First-principles data

Task: estimate the binary-encounter-Bethe (BEB) theory on Hartree-Fock orbitals with an ωB97M-V threshold result for gaseous AlMe(O2CH) (name: (formato)(methyl)aluminium) (remark: not checked against measurements).
Answer: peak total electron-impact ionization cross section 10.1 Å² and electron energy at the peak of the ionization cross section 77 eV

Q: What does binary-encounter-Bethe (BEB) theory on Hartree-Fock orbitals with an ωB97M-V threshold give for gaseous AlH2(OSiH3) (name: dihydrido(siloxo)aluminium) (remark: not checked against measurements)?
A: The peak total electron-impact ionization cross section is 8.92 Å² and the electron energy at the peak of the ionization cross section is 68 eV.